DFT results

## gaseous Co(CO)2(NO)(NCMe), name: (acetonitrile)dicarbonyl(nitrosyl)cobalt
ωB97M-V//ωB97X-D3(BJ) results
remark: spin-contaminated
energy change on structural relaxation of the cation after vertical ionization: -0.93 eV